DFT results

DFT (r2SCAN) run on AuSiP [R3m] finished: ratio of bulk to shear moduli (K/G) = 2.04, longitudinal wave speed cL = 4.55 km s⁻¹, transverse elastic wave velocity vt = 2.48 km s⁻¹, Debye-averaged speed of sound = 2.76 km s⁻¹, Debye temp. = 302 K, minimum lattice thermal conductivity = 0.71 W/(m·K)
DFT (r2SCAN) run on SrPt2GaGe [P4/nmm] finished: shortest Pt–Ge bond length = 2.52 Å, shortest Pt–Ga bond length = 2.57 Å, shortest Sr–Pt bond length = 3.33 Å
DFT (r2SCAN) run on FeCo3 [I4/mmm] finished: intensity reflection coefficient at 450 nm = 56 %, intensity reflection coefficient at 550 nm = 64 %, intensity reflection coefficient at 633 nm = 65 %, intensity reflection coefficient at 650 nm = 65 %
DFT (r2SCAN) run on BaPbPdF6 [Aea2] finished: calculated lowest direct bandgap including spin-orbit interaction = 2.00 eV
DFT (r2SCAN) run on SrPd2Sn2 [C2/m] finished: worst-axis resistivity scaling figure of merit ρ0 × λ = 19.3 ×10⁻¹⁶ Ω m²
DFT (r2SCAN) run on CePtSi2 [Cmcm] finished: average interband ε₂ between 800 and 2500 nm = 36
r2SCAN with spin–orbit coupling run on KZnSb [P6_3/mmc] finished: valence-band spin splitting = 0.00 meV, spin-splitting parameter α of the valence band = 0.00 eV Å, conduction-electron spin splitting = 0.00 meV, spin-splitting strength α in the conduction band = 0.00 eV Å
r2SCAN+rVV10 run on Cs2MgI3Br [Immm] finished: effective mass of electrons along the crystallographic b axis = 0.35 mₑ, me* along a = 0.41 mₑ, electron effective mass along c = 1.0 mₑ
r2SCAN+U run on CsMn(PO4)2 [C2/m] finished: per-atom electron population of the occupied Cs(5p) states = 6.0, band center ε_5p − E_VBM of occupied Cs states = -5.36 eV, per-atom electron population of the occupied Mn(3d) states = 4.7, band center ε_3d − E_VBM of occupied Mn states = -4.17 eV, per-atom electron population of the occupied P(3p) states = 1.0, band center ε_3p − E_VBM of occupied P states = -4.86 eV
r2SCAN with spin–orbit coupling run on Cs3K2TlF6 [C2/m] finished: r2SCAN band gap with spin-orbit coupling = 4.31 eV
r2SCAN with spin–orbit coupling run on LaY2ScS6 [R3] finished: spin-orbit split-off energy = 0.10 eV, valence-band spin splitting = 0.00 meV, spin-splitting parameter α of the valence band = 0.05 eV Å, conduction-electron spin splitting = 3 meV
DFT (r2SCAN) run on KMgBO3 [P2_13] finished: Bader volume averaged over K sites = 19.6 Å^3, Bader volume averaged over Mg sites = 4.8 Å^3, Bader volume averaged over B sites = 1.7 Å^3, Bader volume averaged over O sites = 17.3 Å^3
r2SCAN+U+rVV10 run on nickelbischofite (NiCl2·6H2O) finished: formation enthalpy = -1.10 eV per atom; vs measured: formation enthalpy -502.67 kcal/mol for NiCl2(H2O)6 (298.15 K)
r2SCAN+rVV10 run on Rb2MgU2Se6 [C2/m] finished: per-atom electron population of the occupied Rb(4p) states = 6.0, rubidium 4p band centre (filled states only, Fermi level at zero) = -11.71 eV, per-atom electron population of the occupied U(6d) states = 2.4, per-atom electron population of the occupied U(5f) states = 2.9, uranium 5f band centre (filled states only, Fermi level at zero) = -1.07 eV, per-atom electron population of the occupied Se(4p) states = 4.7
hybrid DFT (HSE06) run on C8H8Br2 [P2_1/c] finished: calculated Eg (direct) = 4.60 eV, calculated band gap including spin-orbit coupling = 4.56 eV
DFT (r2SCAN) run on Ru2HfAl [P4/mmm] finished: intensity reflection coefficient at 450 nm = 48 %, intensity reflection coefficient at 550 nm = 45 %, intensity reflection coefficient at 633 nm = 41 %, intensity reflection coefficient at 650 nm = 39 %